Simulation summary

## Ru(0001) whose terrace holds 1.0 Br atoms per nm², etch step *RuBr + *Br → RuBr2(g) (the Ru is an adatom, and takes Br from the terrace), 1.01 nm² cell
rev-vdW-DF2//r2SCAN+rVV10 results
remark: not checked against measurements; a higher saddle may lie on the way; the open-shell product is less sure
overall barrier (largest rise from any state to a later one, desorption included): 5.54 eV

## outward diffusion of H at the Pt(111) surface, the most weakly bound atom of an adsorbed layer of 14.8 H atoms/nm² (7 per cell), with the others left on the surface, from its most stable site up to 2.15 Å deep to that on the surface
r2SCAN+rVV10 on rescaled rev-vdW-DF2 geometries results
remark: not checked against measurements
overall barrier (without zero-point energy): 0.27 eV

## chlorinated (-111) surface of monoclinic HfO2, with 2.3 terminal and 6.9 bridging Cl per nm², etch step *HfCl2 + *O + HF(g) + HF(g) → *HfCl2-F + *O-H + HF(g) (HF splitting its H-F bond over HfCl2 and O, with a second HF as the proton's relay), at a site where one Hf atom starts bonded to O at 1.98, O at 2.03, O at 2.06, O at 2.17, O at 2.31, Cl at 2.42, Cl at 2.73 Å, 1.31 nm² cell
ωB97M-V//r2SCAN+rVV10 results
remark: not checked against measurements; a better way to the gas may need less; a higher saddle may lie on the way; includes the strain of a crowded layer
overall barrier (largest rise from any state to a later one, desorption included): 1.42 eV

## outward H diffusion at Al(111), 2.0 H atoms/nm², from its most stable site 2.15 to 4.3 Å deep to that up to 2.15 Å deep
rev-vdW-DF2 results
overall barrier (without zero-point energy): 0.32 eV
zero-point correction to the barrier: -0.03 eV
rate prefactor (300 °C): 9.7e+12 s⁻¹

## outward diffusion of O at the Al/Sc-terminated Al3Sc(111) surface, the most weakly bound atom of an adsorbed layer of 10.3 O atoms/nm² (9 per cell), with the others left on the surface, from its most stable site up to 2.15 Å deep to that on the surface
BEEF-vdW on rescaled rev-vdW-DF2 geometries results
remark: not checked against measurements; the layer reconstructs the surface, and other reconstructions may be lower
overall barrier (without zero-point energy): 1.67 eV

## outward migration of fluorine at the Mo(321) stepped surface, 1.8 F atoms/nm², from its most stable site 2.15 to 4.3 Å deep to that up to 2.15 Å deep
BEEF-vdW on rescaled rev-vdW-DF2 geometries results
remark: not checked against measurements
overall barrier (without zero-point energy): 0.19 eV

## inward hopping of H atoms at the RhAl(110) surface with Al/Rh termination, 1.3 H atoms/nm², from its most stable site up to 2.15 Å deep to that 2.15 to 4.3 Å deep
RPBE on rescaled rev-vdW-DF2 geometries results
remark: not checked against measurements
overall barrier (without zero-point energy): 0.57 eV

## hydroxylated hexagonal La2O3(0001), with 10.0 OH per nm², reaction O-Hf(C5H5)(NMe2)2* + H2O → O-Hf(C5H5)(NMe2)(OH)* + HNMe2 (co-reactant's ligand exchange; following O-H* + HfCp(NMe2)3 → O-Hf(C5H5)(NMe2)2* + HNMe2; the grafted Hf is bonded to one O and one OH of the surface), 1.20 nm² cell
RPBE//r2SCAN+rVV10 results
remark: r2SCAN+rVV10 missed its lab check on barriers; includes a rearrangement after desorption; the barrier may be largely the molecule's release from another site
overall barrier (largest rise from any state to a later one, desorption included): 0.31 eV